DFT results

formula & symmetry & method & remark & heat of formation [eV/atom] & experimental value \\
\hline
Cd4Zn3S7 & R3m & PBEsol & - & -0.69 & - \\
KP3 & I4/mcm & HSE06 & doubtful: it includes the strain energy of another functional's geometry & 0.15 & - \\
NbP2 & C2/m & r2SCAN & - & -0.77 & - \\
Hg₄MgS₅SeZn & Cm & LAK & doubtful: it includes the strain energy of another functional's geometry & -0.47 & - \\
CaPt₄YZn₂ & P6̄m2 & N12 & - & -0.72 & - \\
AgCoGa₂Ni₄ & I4/mmm & r2SCAN+rVV10 & - & -0.11 & - \\
ordered Na₁.₅Li₀.₅Se & P4̄m2 & SevenNet-l3i5+D3(BJ) (machine-learned potential) & - & -1.12 & - \\
ordered In₀.₅Ga₀.₅As₀.₅P₀.₅ & Cc & r2SCAN+D3(BJ) & - & -0.41 & - \\
FeSi & Pm3̄m & r2SCAN & - & -0.28 & FeSi (P213): formation enthalpy = -80.4 kJ/mol (298 K) \\
ordered InAs₀.₂Sb₀.₈ & R3m & HSE06 & - & -0.24 & - \\
Au₂Si₂Sr & I4/mmm & r2SCAN+SOC & - & -0.54 & - \\
Mo4As7P & P3m1 & PBEsol & - & -0.24 & - \\
BaLa₂O₄ & Fd3̄m & optB88-vdW & doubtful: it includes the strain energy of another functional's geometry & -3.50 & - \\
AgCdCuSnTe₄ & I4̄ & MACE-MPA-0 (machine-learned potential) & - & -0.25 & - \\
chalcopyrite MgSiAs2 & I-42d & PBEsol & - & -0.29 & - \\
GaN₇Sc₆ & Immm & PBEsol & - & -1.77 & - \\
W2Cr3Mo & Amm2 & revTPSS & doubtful: it includes the strain energy of another functional's geometry & 0.11 & - \\
Br₂ClF₆K₃ & C2/m & PET-MAD-S 1.6 (machine-learned potential) & - & -1.91 & - \\
RhSnZr₆ & Pm3̄ & PBEsol & - & -0.39 & - \\
BiInS₃ & Cmc2₁ & rVV10 & - & -0.54 & - \\
BrNSrZn & R3̄m & r2SCAN & - & -0.85 & - \\
ordered Hf₀.₅Zr₁.₅Hg & P4mm & r2SCAN+SOC & - & -0.25 & - \\
Re₃S₃Se₂Te & P3m1 & HSE06+D3(BJ) & doubtful: it includes the strain energy of another functional's geometry & -0.16 & - \\
MgYNO & P4/mmm & LDA & - & -2.41 & - \\